Simulation summary

We ran PET-OMat-S (machine-learned potential) on a zirconium-on-yttrium substitution (Zr_Y) in YCu₂BiO₂Se₂ in P4mm, no. 99 (on 1 of 4 sublattice sites) and found that its substitution energy is 1.36 eV. We ran DFT-PBEsol on Pb substituting for Ge (site 3 of 3) in K2Cu3Ge5O14 in P-1 (1 in 5) and found that its substitution energy is 3.34 eV. We ran DFT-HSE06 on neutral aluminum on the indium site (Al_In) (site 2 of 3) in In₂AlP₃ in C222, no. 21 (48-atom host supercell) and found that its calculated widest gap near the Fermi level is 2.235 eV and its calculated gap between filled and empty levels is 2.235 eV. When Tl₂MnSnCl₆ in R3̄, no. 148 is calculated with PBEsol+SOC (remark: not the ground state), the calculated band gap is 1.31 eV. When a neutral H interstitial in CaNi5 in P6/mmm (36-atom cell) is calculated with DFT-HSE06, the density of states within about 0.4 eV of the Fermi level is 0.241 states/eV per atom, the spin polarisation near the Fermi level is -17.03 %, the net spin moment of the cell is 21.09 μB and the largest spin moment on one atom is 0.926 μB. We ran r²SCAN+D3(BJ) on a neutral Se-on-Te antisite (site 1 of 2) in WMoSSe2Te in P3m1 (48-atom cell) and found that its mean outward shift of the defect site's first shell of neighbours is -0.033 Å and its largest shift of a host atom is 0.033 Å. We ran AM05 on BeSb2 in C2/c (remark: doubtful: it includes the strain energy of another functional's geometry) and found that its energy of formation is 0.10 eV per atom. We ran DFT-r2SCAN on Y₄CN in Imma, no. 74 and found that its volume is 21.9 Å³ per atom. We ran BEEF-vdW on a neutral Mo vacancy (next to 2 Mo and 6 W) in W5Mo3 in Pmm2 (32-atom cell, W-rich) (remark: doubtful: it includes the strain energy of another functional's geometry) and found that its defect formation energy is 3.33 eV. When the (010) surface plane of CaYRhGa in Amm2, no. 38 (6.0 Å thick film) is calculated with HSE12s, the density of states within about 0.2 eV of the Fermi level is 0.749 states/eV per atom. We ran DFT-r2SCAN on N substituting for C in Ti4AuZnC2 in P-6m2 (1 in 8) and found that its substitution energy is -2.05 eV. When zinc-blende AlP in F4̄3m, no. 216 is calculated with PBE0-1/3, the calculated widest gap near the Fermi level is 3.622 eV and the calculated gap between filled and empty levels is 3.622 eV. In the lab, AlP (F-43m) shows a band gap of 2.45 eV (300 K, indirect). We ran DFT (LDA) on the (100) surface plane of Ir₈Cu in I4/mmm, no. 139 (16.2 Å thick film) and found that its work function is 4.65 eV. When a neutral Nb vacancy in NbMo6 in R-3 (35-atom cell) is calculated with DFT-HSE06, the density of states within about 0.4 eV of the Fermi level is 0.472 states/eV per atom. When Sr₂CaLaNi₈ in R3m, no. 160 is calculated with DFT-PBEsol, the volume is 15.7 Å³ per atom. We ran DFT-PBEsol on MgScCu₂Ga₂ in P3̄m1, no. 164 and found that its volume is 15.7 Å³ per atom. We ran DFT-PBEsol on the (110) surface plane of Co₄Pt₃Pd₂Ni in P4/mmm, no. 123 (7.5 Å thick film) and found that its mean distance to the nearest neighbour is 2.518 Å, its distance between the film's outermost nuclei is 5.699 Å and its shortest distance between two atoms is 2.483 Å. We ran BEEF-vdW on MnFe₈Co₃Ni₄ in P4mm, no. 99 (remark: doubtful) and found that its density of states within about 0.4 eV of the Fermi level is 1.074 states/eV per atom, its spin polarisation near the Fermi level is -24.35 % and its largest spin moment on one atom is 2.585 μB. We ran DFT-HSE06 on a neutral In vacancy (4-fold site) in In2Ga4N5As in P3 (36-atom cell) and found that its calculated gap between filled and empty levels is 0.586 eV, its net spin moment of the cell is 3 μB and its largest spin moment on one atom is 0.664 μB. We ran WC on Ag substituting for Ru (next to 6 Cu and 6 Ru) in Ru2Ni2Cu3 in R3m (25% Ag) and found that its density of states within about 0.4 eV of the Fermi level is 0.963 states/eV per atom. We ran DFT-HSE06 on a (100) film of BaAuNiSn2 (about 9 Å thick (on the ordered crystal's own axes), with Ge for the outermost Sn) and found that its density of states within about 0.2 eV of the Fermi level is 0.503 states/eV per atom. We ran PET-OMat-S (machine-learned potential) on MoWFe4Pt6 in I4/mmm and found that its energy of formation is -0.24 eV per atom. When an arsenic-on-selenium substitution (As_Se) (next to 3 Cd and 1 Zn) in Cd₂ZnSe₃ in P31m, no. 157 (on 1 of 18 sublattice sites) is calculated with DFT-r2SCAN, the lattice constant a is 7.279 Å, the lattice constant c is 6.968 Å, the mean distance from the doped site to its 4 nearest neighbours is 2.543 Å and the change in volume per atom is -0.126 %. When the (101̄0) surface plane of CoAl₃ in P3̄m1, no. 164 (14.6 Å thick film) is calculated with DFT-PBEsol, the surface energy is 0.96 J/m². When a silver-on-manganese substitution (Ag_Mn) in Na₂MnTiS₄ in P2/m, no. 10 (on 1 of 4 sublattice sites) is calculated with DFT (LDA), the density of states within about 0.4 eV of the Fermi level is 0.349 states/eV per atom, the spin polarisation near the Fermi level is 12.87 %, the net spin moment of the cell is 4.591 μB and the largest spin moment on one atom is 4.372 μB. When the (001) surface plane of Au₂Ag₈In in C2/m, no. 12 (18.7 Å thick film) is calculated with DFT-HSE06, the calculated band gap is 0.00 eV. We ran HISS on La₃IrO₇ in Cmcm, no. 63 and found that its net moment is 0.18 μB per atom. We ran DFT-PBEsol on YPt₂In in P2₁/m, no. 11 and found that its volume is 19.7 Å³ per atom. We ran HISS on Ga₂AlP₂As in Pmm2, no. 25 and found that its calculated widest gap near the Fermi level is 2.228 eV and its calculated gap between filled and empty levels is 2.228 eV. When the (010) surface plane of NaLiTe in Pnma, no. 62 (11.4 Å thick film) is calculated with GAM, the ionization potential is 4.45 eV. When a slab cut parallel to the (110) plane of WRu₃Al₂ (roughly 8 Å in thickness, a {110} face of the cubic parent, outermost aluminum substituted with nickel) is calculated with DFT-PBEsol, the density of states within about 0.2 eV of the Fermi level is 1.031 states/eV per atom. When substitutional tungsten (W_Si) (site 2 of 3) in open-framework Si (Si24) (on 1 of 36 sublattice sites) is calculated with BEEF-vdW (remark: doubtful: it includes the strain energy of another functional's geometry), the substitution energy is 3.75 eV.